Simulation summary

* L12 FePt3 in Pm-3m, point defect As_Pt, 1 out of 24: r²SCAN+rVV10 (remark: not the ground state; doubtful: it includes the strain energy of another functional's geometry) substitution energy 0.78 eV
* PbSnSSe in Cm, As substituting for S (site 1 of 2), 1 in 9: MACE-MPA-0 (machine-learned potential) substitution energy 1.02 eV
* CaCu2AlS4 in I-42m, Ge substituting for Al, 1 in 4: GGA-PBEsol substitution energy 1.54 eV
* tetragonal Al4CoFe3 in P4/mmm, point defect In_Al (next to 4 Co and 4 Fe), 1 out of 16: GGA-PBEsol substitution energy 1.91 eV
* rhombohedral CoNiSi3Ta in R3m, point defect Au_Co, 1 out of 4: r²SCAN substitution energy 2.62 eV
* trigonal ordered InP0.625As0.375 in P3m1, point defect S_P (site 5 of 5), 1 out of 15: r²SCAN (remark: doubtful) substitution energy 0.02 eV
* tetragonal Al9MgSc2 in P4/mmm, point defect Hf_Sc, 1 out of 8: LDA (remark: doubtful: it includes the strain energy of another functional's geometry) substitution energy 0.33 eV
* tetragonal PSU in P4/nmm, point defect As_S, 1 out of 8: MS-B86bl (remark: doubtful: it includes the strain energy of another functional's geometry) substitution energy 1.33 eV
* orthorhombic Ca3OSi in Imma, point defect Na_Ca (11-fold site), 1 out of 18: vdW-DF3-opt1 substitution energy 1.26 eV
* triclinic As4Ga7Sb3 in P1, point defect Se_Sb (site 1 of 3), 1 out of 6: HSE (remark: doubtful) substitution energy 0.12 eV
* monoclinic Pt2Se4Te2V in C2/m, point defect I_Te, 1 out of 6: SevenNet-l3i5 (machine-learned potential) (remark: doubtful: it includes the strain energy of another functional's geometry) substitution energy -0.02 eV
* tetragonal HfRh4SiZn2 in P4/mmm, point defect Sb_Si, 1 out of 4: r²SCAN substitution energy 1.47 eV
* S4TeZr, point defect Nb_Te in a sheet, 1 out of 6: LDA (remark: doubtful: it includes the strain energy of another functional's geometry) substitution energy -2.90 eV
* stannite copper cadmium germanium selenide in I-42m, point defect In_Cu, 1 out of 8: optB88-vdW (remark: doubtful: it includes the strain energy of another functional's geometry) substitution energy 0.01 eV
* monoclinic Ba2Cd2Cu2S5 in C2/m, point defect Ag_Cu, 1 out of 6: r²SCAN substitution energy 0.13 eV
* L12 AgPt3 in Pm-3m, point defect Ta_Pt, 1 out of 24: r²SCAN+SOC substitution energy -2.27 eV
* CoSn2 in I4/mcm, Bi substituting for Co, 1 in 8: MACE-MPA-0 (machine-learned potential) substitution energy 2.34 eV
* Hf5Ge3 in P63/mcm, Al substituting for Ge, 1 in 12: N12 (remark: doubtful: it includes the strain energy of another functional's geometry) substitution energy 1.35 eV
* orthorhombic Fe3Ni5 in Cmmm, point defect Cu_Fe (next to 4 Fe and 8 Ni), 1 out of 12: GGA-PBEsol substitution energy 0.17 eV
* orthorhombic ordered Cs0.5Na0.5C in Pbcm, point defect N_C (5-fold site), 1 out of 16: PET-OMat-S+D3(BJ) (machine-learned potential) substitution energy -1.97 eV
* monoclinic InN6Sc5 in P2/m, point defect Mg_Sc (site 3 of 3), 1 out of 10: GGA-PBEsol substitution energy 3.30 eV
* SrMg4Y3 in P4/mmm, Cd substituting for Mg, 1 in 16: MS0 (remark: doubtful: it includes the strain energy of another functional's geometry) substitution energy -0.70 eV
* CoPd2Ni in Cmmm, Mn substituting for Ni, 1 in 8: r²SCAN substitution energy -1.30 eV
* hexagonal ordered SrGa1.5Al0.5 in P-6m2, point defect Si_Ga (site 2 of 3), 1 out of 12: BEEF-vdW (remark: doubtful: it includes the strain energy of another functional's geometry) substitution energy -0.13 eV